DFT results

monoclinic HfZrO4(001) [ferroelectric hafnia (100)] covered by WC-type MoP(10-10) was studied in r²SCAN+rVV10, where its minimum interfacial distance equals 1.65 Å and its dipole potential step across the interface equals 0.959 eV.
Within r²SCAN+rVV10, rhombohedral Bi2Te2S(0001) covered by hexagonal GaS(0001) is found to have a work of separation (WoS) of 0.209 J m⁻², a minimum interfacial distance of 3.67 Å and a dipole potential step across the interface of -0.00332 eV.
Fm-3m Co2MnSi(110) on Pm-3m ThTe(110) was studied in r²SCAN+rVV10, where its work of separation (WoS) equals 2.70 J m⁻², its minimum interfacial distance equals 2.71 Å and its CPD equals 2.12 eV.
Within r²SCAN+rVV10 with HSE06 band edges, SnSe2 on BiITe (remark: this method failed a lab check: barrier for holes) is found to have a band offset VBM(bottom layer) − VBM(top layer) of 0.642 eV.
Within HSE06+SOC, InAs/GaAs0.25Sb0.75 on InP(001) is found to have a band offset CBM(second layer) − CBM(first layer) of 0.790 eV, a band offset VBM(first layer) − VBM(second layer) of -0.475 eV, a calculated energy gap of the first layer of 0.319 eV and a calculated energy gap of the second layer of 0.634 eV.
the tetragonal CuAlSe2(103)/monoclinic ScAl3N4(010) [wurtzite (11-20)] heterojunction was studied in r²SCAN+rVV10 with HSE06 band edges, where its band offset VBM(film) − VBM(substrate) equals 0.687 eV and its band offset CBM(film) − CBM(substrate) equals -2.04 eV.
Na2Cd3Cl8 (R-3m) was studied in r²SCAN, where its modulus of rigidity (G) equals 9 GPa and its Young's modulus equals 23 GPa.
orthorhombic KCuO2(110) covered by cubic CsF(110), lattice match 3 was studied in r²SCAN+rVV10, where its work of separation (WoS) equals 0.585 J m⁻², its minimum interfacial distance equals 2.48 Å and its dipole potential step across the interface equals -0.0885 eV.
Within r²SCAN with HSE06 band edges, a V3Ni electrode on Al2O3 (remark: a learned potential made the glass; doubtful) is found to have a Schottky barrier height for holes of 4.32 eV.
Fm-3m NaCl(110) on F-43m BAs(110) was studied in r²SCAN+rVV10 with HSE06 band edges, where its band offset VBM(film) − VBM(substrate) equals -3.63 eV and its band offset CBM(film) − CBM(substrate) equals 1.30 eV.
Ia-3 La2O3(110) on Pm-3m BaSnO3(110) was studied in r²SCAN+rVV10 with HSE06 band edges, where its band offset VBM(film) − VBM(substrate) equals 1.28 eV and its band offset CBM(film) − CBM(substrate) equals 3.61 eV.
P63/mmc LiNbO2(0001) on Ibam SiSe2(100) was studied in r²SCAN+rVV10, where its work of separation (WoS) equals 0.273 J m⁻², its minimum interfacial distance equals 2.67 Å and its dipole potential step across the interface equals -2.06 eV.